Simulation summary

- HCl adsorbed on Si/Ti-terminated Ti5Si3(0001): rev-vdW-DF2 (remark: the program warned about an electronic state) vibrational zero-point energy change accompanying adsorption 0.04 eV, q_ads (Bader) -0.03 e, Δφ on adsorption at 1.44 nm² per adsorbate -0.32 eV, wavenumber of the stiffest harmonic adsorbate mode 2685 cm-1
- Rh(Me-amd)(CO)2 adsorbed on Si-terminated MnP-type RhSi(011) (axes b < a < c), Me-amd: N,N'-dimethylacetamidinate: rev-vdW-DF2 (remark: some starts fell apart, so it may be short-lived) vibrational zero-point energy change accompanying adsorption 0.03 eV, q_ads (Bader) -0.84 e, Δφ on adsorption at 1.58 nm² per adsorbate -0.54 eV, wavenumber of the stiffest harmonic adsorbate mode 3077 cm-1
- Si-terminated TaSi2(10-12) with an adsorbed Cl atom: rev-vdW-DF2 vibrational zero-point energy change accompanying adsorption 0.03 eV, q_ads (Bader) -0.70 e, Δφ on adsorption at 1.53 nm² per adsorbate -0.08 eV, wavenumber of the stiffest harmonic adsorbate mode 262 cm-1
- BH2N(C(CH3)(NCH3))(CH3) adsorbed at the (111) facet of Ni: rev-vdW-DF2 vibrational zero-point energy change accompanying adsorption 0.01 eV, q_ads (Bader) -0.24 e, Δφ on adsorption at 0.85 nm² per adsorbate -1.93 eV, wavenumber of the stiffest harmonic adsorbate mode 3084 cm-1
- CH3OH/NiAl(110) with mixed Al/Ni termination: rev-vdW-DF2 vibrational zero-point energy change accompanying adsorption 0.04 eV, q_ads (Bader) -0.11 e, Δφ on adsorption at 0.94 nm² per adsorbate -0.94 eV, wavenumber of the stiffest harmonic adsorbate mode 3459 cm-1
- Rh(CH2CHCHCH2)Cp adsorbed on Rh(211): rev-vdW-DF2 vibrational zero-point energy change accompanying adsorption -0.15 eV, q_ads (Bader) -0.22 e, Δφ on adsorption at 1.78 nm² per adsorbate -0.63 eV, wavenumber of the stiffest harmonic adsorbate mode 3126 cm-1
- CpH adsorbed on Al-terminated θ-CuAl2(001): rev-vdW-DF2 vibrational zero-point energy change accompanying adsorption 0.03 eV, q_ads (Bader) -1.34 e, Δφ on adsorption at 1.46 nm² per adsorbate -0.23 eV, wavenumber of the stiffest harmonic adsorbate mode 3093 cm-1
- AlHCl2 adsorbed on an aluminum-terminated γ-TiAl(110) slab: rev-vdW-DF2 vibrational zero-point energy change accompanying adsorption 0.03 eV, q_ads (Bader) -1.32 e, Δφ on adsorption at 1.37 nm² per adsorbate 0.37 eV, wavenumber of the stiffest harmonic adsorbate mode 1284 cm-1
- Si2H6/ScSi(010) (Sc/Si-terminated, axis convention c < a < b): rev-vdW-DF2 vibrational zero-point energy change accompanying adsorption -0.04 eV, q_ads (Bader) -1.14 e, Δφ on adsorption at 1.16 nm² per adsorbate 0.74 eV, wavenumber of the stiffest harmonic adsorbate mode 2082 cm-1
- BCl3 adsorbed on Mo(111): rev-vdW-DF2 vibrational zero-point energy change accompanying adsorption -0.03 eV, q_ads (Bader) -0.98 e, Δφ on adsorption at 1.2 nm² per adsorbate 0.15 eV, wavenumber of the stiffest harmonic adsorbate mode 522 cm-1
- Ni(CH2CHCH2)Cp adsorbed on Ni/Si-terminated NiSi(010) (axes b < a < c): rev-vdW-DF2 vibrational zero-point energy change accompanying adsorption 0 eV, q_ads (Bader) -0.67 e, Δφ on adsorption at 1.16 nm² per adsorbate -0.93 eV, wavenumber of the stiffest harmonic adsorbate mode 3149 cm-1
- surface-bound AlCl2I on aluminum-terminated Al3Ti(110): rev-vdW-DF2 vibrational zero-point energy change accompanying adsorption 0.01 eV, q_ads (Bader) -1.23 e, Δφ on adsorption at 1.4 nm² per adsorbate 0.53 eV, wavenumber of the stiffest harmonic adsorbate mode 309 cm-1
- cyclo[CH2CH2CH2CH2CH2CH2]/TiSi(210) (Si termination, b < c < a): rev-vdW-DF2 vibrational zero-point energy change accompanying adsorption 0 eV, q_ads (Bader) -0.08 e, Δφ on adsorption at 0.97 nm² per adsorbate -0.45 eV, wavenumber of the stiffest harmonic adsorbate mode 2964 cm-1
- SiI3N(CH3)2 on Si-terminated C54-TiSi2(111): rev-vdW-DF2 vibrational zero-point energy change accompanying adsorption 0.01 eV, q_ads (Bader) -0.01 e, Δφ on adsorption at 1.36 nm² per adsorbate -0.43 eV, wavenumber of the stiffest harmonic adsorbate mode 3026 cm-1
- AlF3 on Ru(0001): rev-vdW-DF2 vibrational zero-point energy change accompanying adsorption 0.02 eV, q_ads (Bader) -0.11 e, Δφ on adsorption at 1.02 nm² per adsorbate 0.76 eV, wavenumber of the stiffest harmonic adsorbate mode 826 cm-1
- atomic I adsorbed on Si-terminated NbSi2(10-12): rev-vdW-DF2 vibrational zero-point energy change accompanying adsorption 0.02 eV, q_ads (Bader) -0.40 e, Δφ on adsorption at 1.53 nm² per adsorbate -0.15 eV, wavenumber of the stiffest harmonic adsorbate mode 121 cm-1
- RhI3 adsorbed on Al/Rh-terminated RhAl(110): rev-vdW-DF2 (remark: some starts fell apart, so it may be short-lived) vibrational zero-point energy change accompanying adsorption 0.02 eV, q_ads (Bader) -1.32 e, Δφ on adsorption at 1.01 nm² per adsorbate -0.23 eV, wavenumber of the stiffest harmonic adsorbate mode 173 cm-1
- MoOCl2(ads) on Si-terminated MoSi2(112), tetragonal phase: rev-vdW-DF2 (remark: some starts fell apart, so it may be short-lived) vibrational zero-point energy change accompanying adsorption 0.04 eV, q_ads (Bader) -1.69 e, Δφ on adsorption at 1.24 nm² per adsorbate 0.48 eV, wavenumber of the stiffest harmonic adsorbate mode 662 cm-1
- CpH adsorbed on Si-terminated Mo3Si(110): rev-vdW-DF2 vibrational zero-point energy change accompanying adsorption 0.01 eV, q_ads (Bader) -1.38 e, Δφ on adsorption at 1.35 nm² per adsorbate -0.45 eV, wavenumber of the stiffest harmonic adsorbate mode 3004 cm-1
- Ru(tmm)(CO)3 adsorbed on Ru/Si-terminated CsCl-type RuSi(110), tmm: trimethylenemethane: rev-vdW-DF2 vibrational zero-point energy change accompanying adsorption 0 eV, q_ads (Bader) 0.02 e, Δφ on adsorption at 1.7 nm² per adsorbate -0.13 eV, wavenumber of the stiffest harmonic adsorbate mode 3147 cm-1
- HCN adsorbed on Co/Si-terminated CoSi(100): rev-vdW-DF2 vibrational zero-point energy change accompanying adsorption 0.06 eV, q_ads (Bader) -0.74 e, Δφ on adsorption at 1.17 nm² per adsorbate -0.35 eV, wavenumber of the stiffest harmonic adsorbate mode 3061 cm-1
- AlBr on W(110): rev-vdW-DF2 vibrational zero-point energy change accompanying adsorption 0.04 eV, q_ads (Bader) 0.53 e, Δφ on adsorption at 1.14 nm² per adsorbate 0.36 eV, wavenumber of the stiffest harmonic adsorbate mode 471 cm-1
- CH3NCH2(ads) on Si-terminated WSi2(112), tetragonal phase: rev-vdW-DF2 (remark: the surface itself rearranges) vibrational zero-point energy change accompanying adsorption 0.07 eV, q_ads (Bader) -1.29 e, Δφ on adsorption at 1.24 nm² per adsorbate -0.46 eV, wavenumber of the stiffest harmonic adsorbate mode 2995 cm-1
- CH2CCH2 on Ir(111): rev-vdW-DF2 vibrational zero-point energy change accompanying adsorption 0.09 eV, q_ads (Bader) -0.21 e, Δφ on adsorption at 1.03 nm² per adsorbate -0.61 eV, wavenumber of the stiffest harmonic adsorbate mode 3036 cm-1